Calculated properties

With HSE06, we obtain for TiCs₂As₂O₆ [#166] a magnetic moment of 0.00 μB/atom.
Calculations on ZnTl₂S₄ [#82] with r2SCAN+rVV10 yield a magnetic moment of 0.00 μB/atom.